- short-circuited Cr(001)/PbTiO3(001)/Cr(001) capacitor with a tetragonal P4mm film, 16 cation planes thick, ending in TiO2 below and PbO above, bcc Cr strained to fit the film, abrupt single-domain model, polarized away from the top interface: r²SCAN+rVV10 (remark: the same calculation in HSE06 missed its lab check; sensitive to the k-mesh; carriers spilled into the film in r2SCAN+rVV10, so barriers and fields reflect a pinned band edge, not the interface) Schottky barrier for electrons ΦBn (P away from the contact) -0.10 eV, Φn (P pointing toward the interface) -0.17 eV, hole injection barrier at the electrode from which the polarization points away 2.12 eV, hole barrier Φh at the interface with positive bound polarization charge 2.19 eV
- short-circuited Mo(110)/Hf0.5Zr0.5O2(001)/Mo(110) capacitor with a polar Pca2_1 film, 8 cation planes thick, ordered alloy, bcc Mo strained to fit the film, abrupt single-domain model, polarization counted from cubic fluorite, with Hf in place of all the outermost cations at its top interface, polarized away from the top interface: RPBE on r²SCAN+rVV10 geometries (remark: the same calculation in HSE06 missed its lab check) Schottky barrier for electrons ΦBn (P away from the contact) 1.35 eV, Φn (P pointing toward the interface) 1.45 eV, hole injection barrier at the electrode from which the polarization points away 2.80 eV, hole barrier Φh at the interface with positive bound polarization charge 2.70 eV
- a shorted capacitor of wurtzite Ga0.67Sc0.33N (0001) between Al-ended RhAl(001) electrodes, 8 cation planes thick, ordered alloy with zigzag chains of the rarer cation, CsCl-type RhAl strained to fit the film, abrupt single-domain model: LDA on r²SCAN+rVV10 geometries (remark: the same calculation in HSE06 missed its lab check) Schottky barrier for electrons ΦBn (P away from the contact) 0.50 eV, Φn (P pointing toward the interface) 1.62 eV, hole injection barrier at the electrode from which the polarization points away 2.60 eV, hole barrier Φh at the interface with positive bound polarization charge 1.48 eV
- short-circuited Zr(0001)/ZrO2(001)/Zr(0001) capacitor with a polar Pca2_1 film, monodomain layer 8 cation planes thick, abrupt junctions, hcp Zr strained to be commensurate with it, P taken as the difference from cubic fluorite: PBEsol on r²SCAN+rVV10 geometries (remark: the same calculation in HSE06 missed its lab check; the electrode is strained by up to 6.2%; an electrode reconstructed) Schottky barrier for electrons ΦBn (P away from the contact) 0.56 eV, Φn (P pointing toward the interface) 0.42 eV
- a shorted capacitor of polar (Pca21) Hf0.5Zr0.5O2 (001) between Ti-ended TiN(111) electrodes, 8 cation planes thick, ordered alloy, rock-salt TiN strained to fit the film, abrupt single-domain model, polarization counted from cubic fluorite, with Ta in place of all the outermost cations and 1/2 O added for each outermost cation at its top interface, polarized away from the top interface: RPBE on r²SCAN+rVV10 geometries (remark: the same calculation in HSE06 missed its lab check; the film became distorted at an interface) Schottky barrier for electrons ΦBn (P away from the contact) 1.16 eV, Φn (P pointing toward the interface) 0.30 eV, hole injection barrier at the electrode from which the polarization points away 2.96 eV, hole barrier Φh at the interface with positive bound polarization charge 3.82 eV
- a shorted capacitor of polar (Pca21) HfO2 (111) between Ru(0001) electrodes, 6 cation planes thick, hcp Ru strained to fit the film, abrupt single-domain model, polarization counted from cubic fluorite, with 1/2 N added for each outermost cation at its top interface, polarized toward the top interface: HSE06 band edges on the r²SCAN+rVV10 line-up (remark: this method missed its lab check) Schottky barrier for electrons ΦBn (P away from the contact) 2.59 eV, Φn (P pointing toward the interface) 2.93 eV, hole injection barrier at the electrode from which the polarization points away 3.56 eV, hole barrier Φh at the interface with positive bound polarization charge 3.22 eV
- wurtzite-phase Zn0.67Mg0.33O (0001) layer between two grounded Al-terminated CoAl (001) contacts, t = 8 cation planes, ordered alloy with the scarcer cation in zigzag chains, CoAl (CsCl structure) with in-plane lattice set to the film's, uniformly polarized: RPBE on r²SCAN+rVV10 geometries (remark: the same calculation in HSE06 missed its lab check; an interface reacted; sensitive to the k-mesh; carriers spilled into the film in r2SCAN+rVV10, so barriers and fields reflect a pinned band edge, not the interface) Schottky barrier for electrons ΦBn (P away from the contact) -0.42 eV, Φn (P pointing toward the interface) -0.62 eV, hole injection barrier at the electrode from which the polarization points away 2.25 eV, hole barrier Φh at the interface with positive bound polarization charge 2.46 eV
- short-circuited Co(0001)/ZrO2(111)/Co(0001) capacitor with a polar Pca2_1 film, monodomain layer 6 cation planes thick, abrupt junctions, hcp Co strained to be commensurate with it, P taken as the difference from cubic fluorite: PBEsol with a finer k-mesh on r²SCAN+rVV10 geometries (remark: the same calculation in HSE06 missed its lab check; an electrode reconstructed) Schottky barrier for electrons ΦBn (P away from the contact) 1.21 eV, Φn (P pointing toward the interface) 1.24 eV, hole injection barrier at the electrode from which the polarization points away 2.59 eV, hole barrier Φh at the interface with positive bound polarization charge 2.57 eV
- a shorted capacitor of tetragonal (P4mm) PbZr0.5Ti0.5O3 (001) between Au(001) electrodes, 17 cation planes thick, ending in PbO, ordered alloy, fcc Au strained to fit the film, abrupt single-domain model: r²SCAN+rVV10 (remark: the same calculation in HSE06 missed its lab check) Schottky barrier for electrons ΦBn (P away from the contact) 2.21 eV, Φn (P pointing toward the interface) 1.04 eV, hole injection barrier at the electrode from which the polarization points away 0.62 eV, hole barrier Φh at the interface with positive bound polarization charge 1.78 eV
- wurtzite Al0.67Sc0.33N(0001) thin-film capacitor with its top and bottom Mo(110) electrodes shorted together, 8 cation planes thick, ordered alloy with zigzag chains of the rarer cation, bcc Mo strained to fit the film, abrupt single-domain model, with Al in place of all the outermost cations at its top interface, polarized away from the top interface: LDA on r²SCAN+rVV10 geometries (remark: the same calculation in HSE06 missed its lab check) Schottky barrier for electrons ΦBn (P away from the contact) 0.69 eV, Φn (P pointing toward the interface) 1.14 eV, hole injection barrier at the electrode from which the polarization points away 2.16 eV, hole barrier Φh at the interface with positive bound polarization charge 1.71 eV
- a shorted capacitor of tetragonal (P4mm) PbTiO3 (001) on SrO-ended SrRuO3(001) and under Pd(001), 17 cation planes thick, ending in TiO2, cubic perovskite SrRuO3 and fcc Pd strained to fit the film, abrupt single-domain model, polarized toward the top interface: LDA on r²SCAN+rVV10 geometries (remark: the same calculation in HSE06 missed its lab check; sensitive to spin; a band edge is near the Fermi level in r2SCAN+rVV10, so carriers may spill into the film) Schottky barrier for electrons ΦBn (P away from the contact) 1.06 eV, Φn (P pointing toward the interface) -0.09 eV, hole injection barrier at the electrode from which the polarization points away 0.45 eV, hole barrier Φh at the interface with positive bound polarization charge 1.60 eV
- wurtzite-phase Al0.67Sc0.33N (0001) layer between two grounded Ti-terminated TiN (111) contacts, 8 cation planes thick, ordered alloy with zigzag chains of the rarer cation, rock-salt TiN strained to fit the film, single domain, with Mg in place of all the outermost cations at its top interface, polarized away from the top interface: TASK on r²SCAN+rVV10 geometries (remark: the same calculation in HSE06 missed its lab check; the electrode is strained by up to 5.6%) Schottky barrier for electrons ΦBn (P away from the contact) 2.01 eV, Φn (P pointing toward the interface) 2.11 eV, hole injection barrier at the electrode from which the polarization points away 1.96 eV, hole barrier Φh at the interface with positive bound polarization charge 1.86 eV
- a shorted capacitor of polar (Pca21) Hf0.5Zr0.5O2 (001) between B-ended ZrB2(0001) electrodes, 8 cation planes thick, ordered alloy, AlB2-type ZrB2 strained to fit the film, abrupt single-domain model, polarization counted from cubic fluorite: r²SCAN+rVV10 (remark: the same calculation in HSE06 missed its lab check) Φn (P pointing toward the interface) 2.64 eV, hole barrier Φh at the interface with positive bound polarization charge 2.02 eV
- wurtzite GaN (0001) film sandwiched between short-circuited IrO2-terminated SrIrO3(001) electrodes, 8 cation planes (monodomain), cubic-perovskite SrIrO3 electrodes strained to the film: PBEsol with a finer k-mesh on r²SCAN+rVV10 geometries (remark: the same calculation in HSE06 missed its lab check; an electrode reconstructed; an interface reacted; sensitive to spin; in GaN, electron barriers came out too high and hole barriers too low) Schottky barrier for electrons ΦBn (P away from the contact) 0.95 eV, Φn (P pointing toward the interface) 0.78 eV, hole injection barrier at the electrode from which the polarization points away 0.97 eV, hole barrier Φh at the interface with positive bound polarization charge 1.14 eV
- wurtzite-phase AlN (0001) layer between two grounded Ti-terminated TiN (111) contacts, 8 cation planes thick, rock-salt TiN strained to fit the film, abrupt single-domain model, with 2/3 N added for each outermost cation at its top interface, polarized away from the top interface: TASK on r²SCAN+rVV10 geometries (remark: the same calculation in HSE06 missed its lab check; an electrode reconstructed) Schottky barrier for electrons ΦBn (P away from the contact) 3.93 eV, Φn (P pointing toward the interface) 3.33 eV, hole injection barrier at the electrode from which the polarization points away 2.06 eV, hole barrier Φh at the interface with positive bound polarization charge 2.66 eV
- a shorted capacitor of polar (Pca21) Hf0.5Zr0.5O2 (001) between Pd(111) electrodes, 8 cation planes thick, ordered alloy, fcc Pd strained to fit the film, abrupt single-domain model, polarization counted from cubic fluorite: RPBE on r²SCAN+rVV10 geometries (remark: the same calculation in HSE06 missed its lab check; the electrode is strained by up to 5.4%) Schottky barrier for electrons ΦBn (P away from the contact) 2.12 eV, Φn (P pointing toward the interface) 2.75 eV, hole injection barrier at the electrode from which the polarization points away 2.03 eV, hole barrier Φh at the interface with positive bound polarization charge 1.41 eV
- orthorhombic (Pca2_1) ZrO2(001) ferroelectric capacitor with N-terminated ZrN(111) electrodes at zero bias, 8 cation planes thick, rock-salt ZrN strained to fit the film, single domain, polarization counted from cubic fluorite: LDA on r²SCAN+rVV10 geometries (remark: the same calculation in HSE06 missed its lab check; the electrode is strained by up to 6.2%; an electrode reconstructed; an interface reacted) Schottky barrier for electrons ΦBn (P away from the contact) 1.84 eV, Φn (P pointing toward the interface) 1.25 eV, hole injection barrier at the electrode from which the polarization points away 2.03 eV, hole barrier Φh at the interface with positive bound polarization charge 2.61 eV
- a shorted capacitor of wurtzite Al0.67Sc0.33N (0001) between Pt(111) electrodes, 8 cation planes thick, ordered alloy with zigzag chains of the rarer cation, fcc Pt strained to fit the film, abrupt single-domain model, with Ta in place of the metal of the electrode's first plane at its top interface, polarized away from the top interface: LDA on r²SCAN+rVV10 geometries (remark: the same calculation in HSE06 missed its lab check; an electrode reconstructed) Schottky barrier for electrons ΦBn (P away from the contact) 0.56 eV, Φn (P pointing toward the interface) 1.89 eV, hole injection barrier at the electrode from which the polarization points away 2.31 eV, hole barrier Φh at the interface with positive bound polarization charge 0.98 eV
- wurtzite-phase Al0.86B0.14N (0001) layer between two grounded Ti-terminated TiN (111) contacts, single-domain film of 8 cation layers, zigzag-chain ordering of the minority cation, NaCl-type TiN coherently strained to the film: HSE06 band edges on the r²SCAN+rVV10 line-up (remark: this method missed its lab check; an interface reacted) Schottky barrier for electrons ΦBn (P away from the contact) 1.92 eV, Φn (P pointing toward the interface) 2.42 eV, hole injection barrier at the electrode from which the polarization points away 3.97 eV, hole barrier Φh at the interface with positive bound polarization charge 3.47 eV
- a shorted capacitor of wurtzite Al0.75Y0.25N (0001) between Zr-ended ZrB2(0001) electrodes, 8 cation planes thick, ordered alloy with zigzag chains of the rarer cation, AlB2-type ZrB2 strained to fit the film, abrupt single-domain model: LDA on r²SCAN+rVV10 geometries (remark: the same calculation in HSE06 missed its lab check; the electrode is strained by up to 5.6%; carriers spilled into the film in r2SCAN+rVV10, so barriers and fields reflect a pinned band edge, not the interface) Schottky barrier for electrons ΦBn (P away from the contact) -0.71 eV, Φn (P pointing toward the interface) 1.24 eV, hole injection barrier at the electrode from which the polarization points away 3.47 eV, hole barrier Φh at the interface with positive bound polarization charge 1.53 eV
- orthorhombic (Pca2_1) Hf0.5Zr0.5O2(001) ferroelectric capacitor with Ta-terminated TaN(111) electrodes at zero bias, 8 cation planes thick, ordered alloy, rock-salt TaN strained to fit the film, abrupt single-domain model, polarization counted from cubic fluorite, with 1 O removed for each outermost cation at its top interface, polarized away from the top interface: HSE06 band edges on the r²SCAN+rVV10 line-up (remark: this method missed its lab check) Schottky barrier for electrons ΦBn (P away from the contact) 1.95 eV, Φn (P pointing toward the interface) 2.27 eV, hole injection barrier at the electrode from which the polarization points away 3.83 eV, hole barrier Φh at the interface with positive bound polarization charge 3.50 eV
- short-circuited Al(001)/PbZr0.5Ti0.5O3(001)/Al(001) capacitor with a tetragonal P4mm film, 16 cation planes thick, ending in (Zr,Ti)O2 below and PbO above, ordered alloy, fcc Al strained to fit the film, abrupt single-domain model, polarized away from the top interface: LDA on r²SCAN+rVV10 geometries (remark: the same calculation in HSE06 missed its lab check) Schottky barrier for electrons ΦBn (P away from the contact) 0.94 eV, Φn (P pointing toward the interface) 0.39 eV, hole injection barrier at the electrode from which the polarization points away 1.41 eV, hole barrier Φh at the interface with positive bound polarization charge 1.95 eV
- orthorhombic (Pca2_1) ZrO2(001) ferroelectric capacitor with Ti-terminated TiN(111) electrodes at zero bias, 8 cation planes thick, rock-salt TiN strained to fit the film, abrupt single-domain model, polarization counted from cubic fluorite, with 1/2 N added for each outermost cation at its top interface, polarized away from the top interface: PBEsol with a finer k-mesh on r²SCAN+rVV10 geometries (remark: the same calculation in HSE06 missed its lab check; a band edge is near the Fermi level in r2SCAN+rVV10, so carriers may spill into the film; electrons in the film probably pin an interface's barrier) Schottky barrier for electrons ΦBn (P away from the contact) 0.79 eV, Φn (P pointing toward the interface) 0.25 eV, hole injection barrier at the electrode from which the polarization points away 3.07 eV, hole barrier Φh at the interface with positive bound polarization charge 3.61 eV
- (0001)-oriented wurtzite AlN between short-circuited (110)-oriented TaC electrodes, single-domain film of 8 cation layers, sharp interfaces, rocksalt TaC electrodes strained to the film lattice: TASK on r²SCAN+rVV10 geometries (remark: the same calculation in HSE06 missed its lab check; an electrode reconstructed) Schottky barrier for electrons ΦBn (P away from the contact) 3.46 eV, Φn (P pointing toward the interface) 3.37 eV, hole injection barrier at the electrode from which the polarization points away 2.54 eV, hole barrier Φh at the interface with positive bound polarization charge 2.64 eV
- a shorted capacitor of tetragonal (P4mm) PbZr0.5Ti0.5O3 (001) between TiC(001) electrodes, 17 cation planes thick, ending in PbO, ordered alloy, rock-salt TiC strained to fit the film, abrupt single-domain model: r²SCAN+rVV10 (remark: the same calculation in HSE06 missed its lab check; the electrode is strained by up to 7.7%; a band edge is near the Fermi level in r2SCAN+rVV10, so carriers may spill into the film) Schottky barrier for electrons ΦBn (P away from the contact) 1.47 eV, Φn (P pointing toward the interface) 0.06 eV, hole injection barrier at the electrode from which the polarization points away 1.36 eV, hole barrier Φh at the interface with positive bound polarization charge 2.77 eV